Compound & Space group & Theory & Result \\
\hline
PtPd2Sr2 & C2/c & r2SCAN meta-GGA & average Bader volume per Sr atom 18.7 Å3; average Bader volume per Pd atom 24.1 Å3; average Bader volume per Pt atom 29.5 Å3 \\
Mo2ThSi2C & P4/mmm & r2SCAN meta-GGA & average Bader volume per Th atom 20.9 Å3; average Bader volume per Mo atom 14.7 Å3; average Bader volume per Si atom 17.6 Å3; average Bader volume per C atom 10.6 Å3 \\